First-principles data

scalar-relativistic LDA predicts that the manganese–tantalum neutral-atom pair in isolation (lowest electronic state found, relative to the separate atoms) (remark: not checked against measurements) has a pair potential V(r) at r = 0.3 Å of 10026.1 eV, a pair potential V(r) at r = 0.35 Å of 6656.8 eV, a pair potential V(r) at r = 0.4 Å of 4505.4 eV, a pair potential V(r) at r = 0.45 Å of 3124.6 eV, a pair potential V(r) at r = 0.5 Å of 2226.6 eV and a pair potential V(r) at r = 0.6 Å of 1195.7 eV. scalar-relativistic LDA predicts that the nickel–copper neutral-atom pair in isolation (lowest electronic state found, relative to the separate atoms) (remark: not checked against measurements) has a pair potential V(r) at r = 0.6 Å of 651.4 eV, a pair potential V(r) at r = 0.7 Å of 378.2 eV, a pair potential V(r) at r = 0.8 Å of 227.1 eV, a pair potential V(r) at r = 0.9 Å of 135.5 eV, a pair potential V(r) at r = 1 Å of 79.98 eV and a pair potential V(r) at r = 1.1 Å of 47.05 eV.